Simulation summary

Al3P2As [P-4m2], under 4 GPa pressure by PBEsol -> volume 20.3 Å³ per atom
La4Cu3Ge [Pmm2], (001) in-plane biaxial strain of +2.4% by PET-MAD-S 1.6 (machine-learned potential) -> volume 25.6 Å³ per atom
Cd4SSe2Te [R3m], (10-10) in-plane biaxial strain of -1% by Stillinger-Weber (force field) -> volume 28.0 Å³ per atom
Hf2WAu [Cmmm] by r²SCAN+D3(BJ) -> volume 18.6 Å³ per atom
ScZrN [P-6m2], +0.75% biaxial strain in the (11-20) plane by r2SCAN -> volume 16.1 Å³ per atom
WSnS4 [P-6m2] by HSE06+D3(BJ) -> volume 18.9 Å³ per atom
HfCuSn [P6_3mc], -2% strain applied along the [1-100] axis by PBEsol -> volume 17.8 Å³ per atom
SrCu2SiSSe3 [P1] by MACE-MPA-0 (machine-learned potential) -> volume 22.8 Å³ per atom
CsIF6 [R-3m] by LDA -> volume 17.9 Å³ per atom
CdHg4Se3Te2 [Cm] by SevenNet-l3i5 (machine-learned potential) -> volume 33.1 Å³ per atom
WGe2 [I4/mmm], (001) in-plane biaxial strain of -1% by r²SCAN+rVV10 -> volume 14.7 Å³ per atom
Zr3Pt2RuZn3 [P-62m] by PET-OMAD-S (machine-learned potential) -> volume 16.6 Å³ per atom